DFT results

formula & symmetry & system & functional & remark & result & expt. \\
\hline
K2Cu3Ge5O14 & P-1, #2 & - & r2SCAN+U & - & highest vibration at Γ, without the longitudinal shift 898 cm⁻¹; share of the strongest infrared line in the strength of all 11 %; strength of the strongest infrared line 1486 km/mol per formula unit; strength per volume of all the infrared lines 40.12 km/mol per Å³ & - \\
calcite-type CdCO3 & - & - & HSE & - & theoretical least direct gap 5.57 eV & - \\
Cu2CdSiS4 & Pmn2_1, #31 & - & DD-RSH-CAM with spin-orbit coupling & - & theoretical band gap 3.02 eV & band gap 2.45 eV (wurtz-stannite, 300 K, indirect) \\
HfSiAs & P4/nmm & - & r2SCAN+rVV10 & - & plasma frequency along a 6.18 eV; plasma frequency along b 6.18 eV; plasma frequency along c 2.70 eV; highest plasma frequency of any direction 6.18 eV & - \\
Tm2Fe17C3 & R-3m & (0001) surface & r²SCAN & - & surface energy 2.24 J/m² & - \\
ordered ZnGe0.5Si0.5N2 & Pmn2_1, #31 & - & HSE & - & magnetic moment 0.00 μB per atom & - \\
potassium strontium titanium oxide (K2SrTi10O22) & Cm, #8 & (2 0 1) surface plane & r²SCAN & - & surface energy 0.94 J/m² & - \\
magnesium zinc sulfide (Mg2ZnS3) & Cc, #9 & - & r²SCAN & - & lattice thermal conductivity along a at 300 K by the Boltzmann equation in r2SCAN 13.55 W/(m K); lattice thermal conductivity along b at 300 K by the Boltzmann equation in r2SCAN 11.67 W/(m K); lattice thermal conductivity along c at 300 K by the Boltzmann equation in r2SCAN 13.73 W/(m K); free path beyond which half of the heat is carried at 300 K by the Boltzmann equation in r2SCAN 112.0 nm; mean lattice thermal conductivity with one isotope of each element at 300 K by the Boltzmann equation in r2SCAN 13.34 W/(m K); share of the heat-carrying phonons' scattering that is by four-phonon collisions at 300 K by the Boltzmann equation in r2SCAN 7.6 % & - \\
NaCu3Al9 intermetallic & C2/m, #12 & - & r²SCAN & - & volume 15.6 Å³ per atom & - \\
hafnium cobalt nitride (Hf4CoN2) & Cmcm, #63 & - & r2SCAN, for the best-conducting or the mean polarisation & above a zero of ε1 at 1.66 eV that is too damped to count & energy of the lowest plasmon for the best-conducting or the mean polarisation 18.80 eV & - \\
magnesium beryllium telluride (MgBe2Te3) & Cc, #9 & - & MPB, on r2SCAN with the gap of HSE06 & - & least pitch of two waveguides at 1550 nm 1610 nm & - \\
magnesium aluminum sulfide (Mg2Al2S5) & P-3m1, #164 & - & HSE06+D3 & - & lattice thermal conductivity along a at 300 K by the Boltzmann equation in HSE06 16.81 W/(m K); lattice thermal conductivity along b at 300 K by the Boltzmann equation in HSE06 16.81 W/(m K); lattice thermal conductivity along c at 300 K by the Boltzmann equation in HSE06 2.20 W/(m K); share of the heat-carrying phonons' scattering that is by four-phonon collisions at 300 K by the Boltzmann equation in HSE06 6.0 %; lattice thermal conductivity in its best direction at 300 K by the Boltzmann equation in HSE06 16.81 W/(m K); free path beyond which half of the heat is carried at 300 K by the Boltzmann equation in HSE06 32.5 nm & - \\
MgRhBi intermetallic & Pnma, #62 & - & r2SCAN+rVV10 & - & density 8.95 g/cm³; energy above competing phases 133 meV/atom; cohesive energy 3.63 eV/atom; states at Fermi level 0.52 per eV per atom & - \\
Bi2CuSe3Cl & C2/m, #12 & - & r2SCAN+rVV10 & - & shear modulus 10 GPa; Young's modulus 29 GPa & - \\
titanium niobium carbide (Ti5NbC3) & C2/m, #12 & - & r²SCAN & - & shear modulus 119 GPa; Young's modulus 299 GPa & - \\
copper mercury aluminum telluride (CuHg2AlTe4) & I-4, #82 & temperature: 300, mass of: Hg, mass: 132.0 & Boltzmann equation in r2SCAN+rVV10, with Hg's mass set to 132 & - & mean lattice thermal conductivity at 300 K by the Boltzmann equation in r2SCAN, with one element's mass changed 1.43 W/(m K); lattice thermal conductivity in its best direction at 300 K by the Boltzmann equation in r2SCAN, with one element's mass changed 1.47 W/(m K); lattice thermal conductivity in its worst direction at 300 K by the Boltzmann equation in r2SCAN, with one element's mass changed 1.41 W/(m K); ratio of the best direction's lattice thermal conductivity to the worst's at 300 K by the Boltzmann equation in r2SCAN, with one element's mass changed 1.04; mean lattice thermal conductivity with one isotope of each element at 300 K by the Boltzmann equation in r2SCAN, with one element's mass changed 1.43 W/(m K); mean width of the phonons, as a share of their frequency, at 300 K by the Boltzmann equation in r2SCAN, with one element's mass changed 3.93 % & - \\
Cu2CdSiSe2S2 & C2 & - & r²SCAN & - & density 4.93 g/cm³; energy above competing phases 12 meV/atom; cohesive energy 3.61 eV/atom & - \\
bismuthinite (Bi2S3) & - & - & AMSET (on HSE06's bands) & - & mobility of electrons in the photodiode 25.8 cm²/(V s); mobility of holes in the photodiode 7.7 cm²/(V s) & - \\
hafnium beryllium nitride (Hf3BeN) & Cmcm, #63 & - & r²SCAN & - & shear modulus 108 GPa; Young's modulus 264 GPa & - \\
In3SbTe3 & Cm & temperature: 300, grain: 20 & r2SCAN+rVV10 & - & lattice thermal conductivity along c at 300 K by the Boltzmann equation in r2SCAN 1.28 W/(m K) & - \\
aluminum tin oxide (Al2SnO4) & Ama2, #40 & - & HSEsol & - & theoretical band gap 4.60 eV & - \\
In4Te3 & Pnnm & - & r2SCAN+rVV10 & - & density 6.22 g/cm³; energy above competing phases -1 meV/atom; cohesive energy 2.96 eV/atom & - \\
PbZrO4 & I41/a & - & harmonic phonons in HSE06 (as a correction to r2SCAN's) & - & highest phonon at Γ without the LO shift by HSE06 684 cm⁻¹; most imaginary phonon (negative, or 0 if there is none) by HSE06 -25 cm⁻¹; lowest optical phonon at Γ (negative if imaginary) by HSE06 35 cm⁻¹; lowest phonon among the waves that double the cell (negative if imaginary) by HSE06 -25 cm⁻¹; top of the phonon spectrum by HSE06 707 cm⁻¹ & - \\
w-AlN & - & - & r2SCAN+rVV10 with the gap of HSE06, with independent particles & - & film's extinction coefficient k at 365 nm 0.00; film's refractive index n at 365 nm 2.09 & - \\
magnesium chromium selenide (MgCr2Se4) & C2/m, #12 & - & r²SCAN & - & density 5.05 g/cm³; energy above competing phases 15 meV/atom; cohesive energy 3.71 eV/atom & - \\
SrUO2(SeO3)2 & P-1 & - & r²SCAN & - & electronic permittivity by r2SCAN 3.37 & - \\
Sc3MgIr2 & P4/mmm & - & r²SCAN & - & bulk modulus 84 GPa & - \\
Pb2YSbO6 & C2/c, #15 & - & HSE & - & theoretical least direct gap 3.92 eV & - \\
HfZr3O8 & I-42m & - & r²SCAN & - & density 7.14 g/cm³; energy above competing phases 32 meV/atom; cohesive energy 7.57 eV/atom & - \\
Cu6TaNbSe8 & F-43m & - & r²SCAN & - & theoretical band gap 1.63 eV & - \\
titanium tin antimonide (Ti10Sn3Sb3) & P-62m, #189 & (11-22) surface plane & r2SCAN+rVV10 & - & surface energy 1.53 J/m² & - \\
BaCa2(AsO4)2 & R-3, #148 & gap: HSE06, wavelength: 589, thickness: 500 & r2SCAN with independent particles and HSE06's gap, at 589 nm & - & refractive index at 589 nm, if that lies below the direct gap 1.80; birefringence at 589 nm, if that lies below the direct gap 0.004 & - \\